With GGA-PBEsol, we obtain for Au₃K₂RbCs₃Cl₃ [Cm, monoclinic] a polycrystalline shear wave velocity of 1.158 km s⁻¹ and a Debye temperature Θ_D from the average sound velocity of 113.9 K.
With r²SCAN, we obtain for Zn₂Li₃NaGe₂Se₈ [P1, triclinic] a polycrystalline shear wave velocity of 1.940 km s⁻¹ and a Debye temperature Θ_D from the average sound velocity of 222.8 K.
Calculations on PbSnBeMgP₂As₂ [P1, triclinic] with SG4 yield a polycrystalline shear wave velocity of 2.383 km s⁻¹ and a Debye temperature Θ_D from the average sound velocity of 276.1 K.
With PET-OMat-S (machine-learned potential), we obtain for Mg₃TeS₂ [Cmc2₁, orthorhombic] a polycrystalline shear wave velocity of 2.429 km s⁻¹ and a Debye temperature Θ_D from the average sound velocity of 273.2 K.